## low-density a-InGaZnO4 (ρ = 5.24 g/cm³), O atom (bonded to 3 In and 1 Zn; to 2 In and 1 Zn without the defect; 3.87 Å from the defect) at interstitial H (charge -1; as a hydroxyl; nearest metals In at 2.5 Å, In at 2.7 Å, Zn at 2.8 Å, In at 2.8 Å and In at 3.1 Å)
r2SCAN meta-GGA results
remark: such values missed their lab check; a learned potential made the glass; metals trap two of the electrons, and in HSE06 such forms are almost never as stable as charge +1; includes a lasting rearrangement of the glass
¹⁷O NMR quadrupolar coupling parameter C_Q: -1.87 MHz
quadrupolar asymmetry parameter η_Q: 0.20

## non-crystalline In–Ga–Zn oxide with [In]:[Ga]:[Zn] = 1:1:4, O atom (bonded to 1 In and 3 Zn; 3.57 Å from the defect) at interstitial H (charge -1; as a hydroxyl; nearest metals In at 2.5 Å, Zn at 2.7 Å, Zn at 2.7 Å, Zn at 2.7 Å and Zn at 2.7 Å)
LAK on r²SCAN geometries results
remark: such values missed their lab check; a learned potential made the glass; metals trap two of the electrons, and in HSE06 such forms are almost never as stable as charge +1; includes a lasting rearrangement of the glass; the sign means little, as η is near 1
¹⁷O NMR quadrupolar coupling parameter C_Q: 1.26 MHz

## amorphous In-Zn oxide (In:Zn = 2:1), O atom (bonded to 3 In and 1 Zn; 3.99 Å from the defect) at interstitial H (charge -1; as H on metal; nearest metals In at 1.8 Å, In at 1.9 Å, Zn at 2.9 Å, In at 3.0 Å and Zn at 3.4 Å)
HSE06 on r²SCAN geometries results
remark: such values missed their lab check; a learned potential made the glass; usually not the lowest form at this charge; the sign means little, as η is near 1
¹⁷O NMR quadrupolar coupling parameter C_Q: -2.77 MHz

## amorphous In-Ga-Zn oxide (In:Ga:Zn = 1:3:6), O atom (neighbours Ga at 1.84 Å (which has 3 O), Ga at 1.87 Å (4 O), Zn at 1.97 Å (5 O); 2.88 Å from the defect) at an O vacancy holding two H (charge 0; as two H on metals; the missing O was bonded to 1 In, 1 Ga and 1 Zn; nearest metals Ga at 2.2 Å, Zn at 2.2 Å, In at 2.3 Å, Zn at 3.3 Å and Zn at 3.5 Å)
LAK on r²SCAN geometries results
remark: such values missed their lab check; a learned potential made the glass
¹⁷O NMR quadrupolar coupling parameter C_Q: 4.14 MHz
quadrupolar asymmetry parameter η_Q: 0.57

## amorphous In-Ga-Zn oxide (In:Ga:Zn = 2:2:1), O atom (bonded to 1 In, 1 Ga and 1 Zn; 3.54 Å from the defect) at interstitial H (charge +1; as a hydroxyl; nearest metals Zn at 2.4 Å, In at 2.6 Å, In at 2.7 Å, Zn at 2.8 Å and Ga at 2.9 Å)
HSE06 on r²SCAN geometries results
remark: such values missed their lab check; a learned potential made the glass; the sign means little, as η is near 1
¹⁷O NMR quadrupolar coupling parameter C_Q: 5.29 MHz

## amorphous Ga-Zn-O with Ga:Zn = 1:1, O atom (bonded to 2 Ga and 1 Zn at 1.84 to 2.00 Å), defect-free, quenched sample 1
HSE06 on r²SCAN geometries results
remark: such values missed their lab check; a learned potential made the glass
¹⁷O NMR quadrupolar coupling parameter C_Q: 5.92 MHz

## amorphous In-Ga-Zn oxide (In:Ga:Zn = 5:1:3), O atom (bonded to 1 In, 1 Ga and 2 Zn; 3.85 Å from the defect) at interstitial H (charge -1; as H on metal; nearest metals In at 2.0 Å, In at 2.1 Å, In at 2.3 Å, Zn at 2.8 Å and Ga at 3.4 Å)
HSE06 on r²SCAN geometries results
remark: such values missed their lab check; a learned potential made the glass; usually not the lowest form at this charge
¹⁷O NMR quadrupolar coupling parameter C_Q: 2.08 MHz

## non-crystalline In–Ga–Zn oxide with [In]:[Ga]:[Zn] = 3:1:2, O atom (bonded to 4 In at 2.13 to 2.45 Å), defect-free, quenched sample 1
LAK on r²SCAN geometries results
remark: such values missed their lab check; a learned potential made the glass
¹⁷O NMR quadrupolar coupling parameter C_Q: 2.93 MHz

## non-crystalline In–Ga–Zn oxide with [In]:[Ga]:[Zn] = 2:1:2, O atom (bonded to 2 In, 1 Ga and 1 Zn at 2.01 to 2.20 Å), defect-free, quenched sample 2
r²SCAN with semicore states results
remark: such values missed their lab check; a learned potential made the glass
¹⁷O NMR quadrupolar coupling parameter C_Q: 1.79 MHz

## non-crystalline In–Ga–Zn oxide with [In]:[Ga]:[Zn] = 2:1:1, O atom (bonded to 3 In and 1 Ga at 1.86 to 2.44 Å), defect-free, quenched sample 3
r2SCAN meta-GGA results
remark: such values missed their lab check; a learned potential made the glass
¹⁷O NMR quadrupolar coupling parameter C_Q: -2.16 MHz
quadrupolar asymmetry parameter η_Q: 0.79

## amorphous In-Ga-Zn oxide (In:Ga:Zn = 1:3:2), O atom (bonded to 3 Ga and 1 Zn at 1.89 to 2.08 Å), defect-free, quenched sample 3
r2SCAN meta-GGA results
remark: such values missed their lab check; a learned potential made the glass
¹⁷O NMR quadrupolar coupling parameter C_Q: 1.66 MHz
quadrupolar asymmetry parameter η_Q: 0.55

## amorphous In-Zn oxide (In:Zn = 1:3), O atom (bonded to 4 Zn; 2.69 Å from the defect) at an O vacancy holding one H (charge +1; as H on metal; the missing O was bonded to 1 In and 3 Zn; nearest metals Zn at 1.7 Å, In at 2.1 Å, Zn at 2.2 Å, Zn at 2.5 Å and Zn at 3.1 Å)
LAK on r²SCAN geometries results
remark: such values missed their lab check; a learned potential made the glass
¹⁷O NMR quadrupolar coupling parameter C_Q: 1.35 MHz

## non-crystalline In–Ga–Zn oxide with [In]:[Ga]:[Zn] = 5:1:6, O atom (bonded to 1 In and 3 Zn; 2.99 Å from the defect) at an O vacancy (charge 0; the missing O was bonded to 2 In and 2 Zn; nearest metals Zn at 2.1 Å, In at 2.3 Å, Zn at 2.3 Å, In at 2.5 Å and Zn at 2.9 Å)
LAK on r²SCAN geometries results
remark: such values missed their lab check; a learned potential made the glass; it may ionize in a larger cell; the sign means little, as η is near 1
¹⁷O NMR quadrupolar coupling parameter C_Q: -2.20 MHz

## Ga2O3 with an amorphous structure, O atom (bonded to 3 Ga; 2.47 Å from the defect) at an O vacancy holding one H (charge +1; as H on metal; the missing O was bonded to 3 Ga; nearest metals Ga at 1.7 Å, Ga at 1.8 Å, Ga at 2.4 Å, Ga at 3.0 Å and Ga at 3.1 Å)
r2SCAN meta-GGA results
remark: such values missed their lab check; a learned potential made the glass; includes a lasting rearrangement of the glass
¹⁷O NMR quadrupolar coupling parameter C_Q: 5.58 MHz
quadrupolar asymmetry parameter η_Q: 0.33

## non-crystalline In–Ga–Zn oxide with [In]:[Ga]:[Zn] = 10:1:1, O atom (bonded to 4 In; 2.64 Å from the defect) at interstitial H (charge -1; as a hydroxyl; nearest metals In at 2.5 Å, In at 2.6 Å, In at 2.8 Å, In at 2.8 Å and Zn at 3.4 Å)
LAK on r²SCAN geometries results
remark: such values missed their lab check; a learned potential made the glass; it may ionize in a larger cell; metals trap two of the electrons, and in HSE06 such forms are almost never as stable as charge +1
¹⁷O NMR quadrupolar coupling parameter C_Q: 1.25 MHz

## non-crystalline In–Ga–Zn oxide with [In]:[Ga]:[Zn] = 1:4:1, O atom (bonded to 2 Ga and 1 Zn at 1.82 to 2.01 Å), defect-free, quenched sample 2
r2SCAN meta-GGA results
remark: such values missed their lab check; a learned potential made the glass
¹⁷O NMR quadrupolar coupling parameter C_Q: 4.93 MHz
quadrupolar asymmetry parameter η_Q: 0.37

## non-crystalline In–Ga–Zn oxide with [In]:[Ga]:[Zn] = 4:2:3, O atom (bonded to 4 In; 3.86 Å from the defect) at interstitial H (charge -1; as a hydroxyl; nearest metals Zn at 2.5 Å, In at 2.5 Å, In at 2.5 Å, In at 2.7 Å and Zn at 2.9 Å)
r2SCAN meta-GGA results
remark: such values missed their lab check; a learned potential made the glass; it may ionize in a larger cell; metals trap two of the electrons, and in HSE06 such forms are almost never as stable as charge +1
¹⁷O NMR quadrupolar coupling parameter C_Q: -2.80 MHz
quadrupolar asymmetry parameter η_Q: 0.32

## amorphous Ga-Zn-O with Ga:Zn = 1:5, O atom (bonded to 2 Ga and 1 Zn at 1.80 to 1.96 Å), defect-free, quenched sample 1
r2SCAN meta-GGA results
remark: such values missed their lab check; a learned potential made the glass
¹⁷O NMR quadrupolar coupling parameter C_Q: 5.37 MHz
quadrupolar asymmetry parameter η_Q: 0.60

## amorphous Ga-Zn-O with Ga:Zn = 2:1, O atom (bonded to 2 Ga and 2 Zn; 2.77 Å from the defect) at an O vacancy (charge 0; the missing O was bonded to 1 Ga and 2 Zn; nearest metals Zn at 1.3 Å, Ga at 1.8 Å, Zn at 2.8 Å, Ga at 3.0 Å and Zn at 3.1 Å)
r2SCAN meta-GGA results
remark: such values missed their lab check; a learned potential made the glass; includes a lasting rearrangement of the glass
¹⁷O NMR quadrupolar coupling parameter C_Q: 3.60 MHz
quadrupolar asymmetry parameter η_Q: 0.50

## amorphous In-Ga oxide (In:Ga = 3:1), O atom (bonded to 3 In and 1 Ga at 2.07 to 2.26 Å), defect-free, quenched sample 2
HSE06 on r²SCAN geometries results
remark: such values missed their lab check; a learned potential made the glass
¹⁷O NMR quadrupolar coupling parameter C_Q: -2.37 MHz